{"formula": "intermetallic FeIr3Ga4", "sg": "Im-3m", "xc": "r2SCAN", "energy of formation [eV/atom]": -0.3}